{"compound": "Mo2WS3Te3", "system": "sheet", "method": "Stillinger-Weber (force field)", "remark": "doubtful: the cell and its end members may not have kept one structure", "enthalpy of mixing from the two-dimensional end members WSTe and MoSTe of the same structure type [meV per atom]": -0.006}